LDA run on MgRhSb (space group F-43m) finished: volume = 19.3 Å3/atom
LDA run on BaSrCd4In2Ga2 (space group Amm2) finished: E_f = -0.38 eV atom⁻¹
r2SCANh+SOC run on Hg2BeSeTe2 (space group Imm2), 3 GPa finished: theoretical lowest direct band-gap energy E_dir = 0.663 eV
SevenNet-0 (machine-learned potential) run on Mg2LuNbO6 (space group R3) finished: volume = 11.8 Å3/atom
r2SCAN+D3(BJ)-ATM run on MgScSi2 (space group P4/mmm) finished: E_f = -0.33 eV atom⁻¹
r2SCAN-L run on HfTiSe2Te2 (space group P-3m1) (remark: doubtful: it includes the strain energy of another functional's geometry) finished: E_f = -1.04 eV atom⁻¹
r2SCANh run on Ag2HgGeTeSSe2 (space group P1) finished: theoretical band gap = 0.77 eV
r²SCAN run on Ba4Pt2ZnCuSb4 (space group Imm2), -3% uniaxial strain along [001] finished: distance from antimony to the furthest atom in its first coordination sphere = 2.705 angstrom, average Poisson strain = 0.931 %
r²SCAN run on Pt2Pd2Co3Ni (space group C2/m) finished: electronic DOS in a window of about ±0.4 eV centered on the Fermi energy = 0.800 states/eV per atom, DOS spin polarization near EF = -63.89 %, maximum zone-centre phonon frequency ω_max of the modelled cell = 257.0 cm-1, maximum local spin moment = 2.233 μB
r²SCAN run on Zr3Mn2Pd (space group P4/mmm) finished: density = 8.036 g/cm³, mean distance to the closest neighbouring atom = 2.751 angstrom, lattice constant a = 3.230 angstrom, cell length c = 9.706 angstrom, mean first-shell distance at the Zr site = 2.958 angstrom
r²SCAN run on La2CaNi2 (space group Cmmm) finished: density = 5.414 g/cm³, mean distance to the closest neighbouring atom = 2.902 angstrom, lattice constant a = 4.194 angstrom, unit-cell parameter b = 16.60 angstrom, cell length c = 3.836 angstrom, average distance from the Ca site to its 2 nearest neighbors = 3.312 angstrom
PET-OMat-S+D3(BJ) (machine-learned potential) run on BeZnTe2 (space group Pmn21) finished: elastic-constant Debye temperature TD = 265.1 K
GGA-PBEsol run on AgCuGa2Te3S (space group Cm), -1.5% isotropic strain within the (001) plane finished: volume = 25.5 Å3/atom
PBEsol+U run on CuBOSe (space group Cc) finished: volume = 13.0 Å3/atom
r²SCAN run on Cr3Si (trichromium silicide) (space group Fm-3m), [001] axis strained uniaxially by -0.8% (remark: doubtful; without LO-TO splitting) finished: highest phonon wavenumber at q = 0 (without LO–TO splitting) = 362 cm-1
PBE0 run on chalcopyrite ZnSiP2 (space group I-42d), at 10 GPa finished: theoretical lowest direct band-gap energy E_dir = 2.437 eV [experiment: ZnSiP2 (chalcopyrite, I-42d) at ambient pressure: smallest direct gap = 2.98 eV (A transition, pseudodirect material)]
GGA-PBEsol run on Ra2SeF2 (space group I4/mmm) finished: volume = 25.6 Å3/atom
r²SCAN run on Bi2Sn2O7 (space group C2/m), at 12 GPa finished: lowest zone-center optical phonon frequency (negative if imaginary) = 69.21 cm-1, mean clamped-ion dielectric constant = 5.410, long-wavelength index of refraction (isotropic average) = 2.326
GGA-PBEsol run on Ag2CuMg (space group Pmm2) finished: compression modulus = 96 GPa
HSE run on Ru5Ge (space group P-3m1) finished: electronic DOS in a window of about ±0.2 eV centered on the Fermi energy = 0.789 states/eV per atom
LDA+U run on La2Mn2O3Te2 (space group I4/mmm), under biaxial strain of -2.4% in the (100) plane, other dimensions fixed finished: maximum local spin moment = 4.423 μB
r2SCAN+rVV10 run on Ba2Ag5BiSe5S (space group Cm) finished: volume = 25.3 Å3/atom
rigid-ion Morse (force field) run on Mg2ZrO4 (space group Pbam) finished: volume = 11.6 Å3/atom
PET-OMat-S (machine-learned potential) run on CrP2 (chromium diphosphide) (space group P63/mmc) finished: lowest zone-center optical phonon frequency (negative if imaginary) = 119.1 cm-1
HSE run on TiAu2 (space group I4/mmm) finished: lowest zone-center optical phonon frequency (negative if imaginary) = 111.2 cm-1
r²SCAN run on In4Al2PBi5 (space group P3m1) finished: E_f = -0.02 eV atom⁻¹
vdW-DF2 run on Ta3Nb3As3Sb2P (space group C2) finished: volume = 20.2 Å3/atom
r2SCAN+rVV10 run on InSbO3 (space group R3m), 6 GPa finished: theoretical lowest direct band-gap energy E_dir = 3.987 eV
HSE run on ZnSnAsSb (space group I212121) (remark: doubtful: it includes the strain energy of another functional's geometry) finished: E_f = -0.17 eV atom⁻¹
HSE run on Si3GeSn2 (space group I-4m2), +3% isotropic strain within the (001) plane finished: theoretical lowest direct band-gap energy E_dir = 0.389 eV
optB88-vdW run on ScNbMoGa (space group P4mm), -0.5% isotropic strain within the (110) plane finished: volume = 17.5 Å3/atom
HSE12 run on TaN (tantalum mononitride) (space group Cmcm) finished: theoretical band gap = 0.00 eV [experiment: TaN (ε, hexagonal B35): band gap = 0 eV (a metal, no gap)]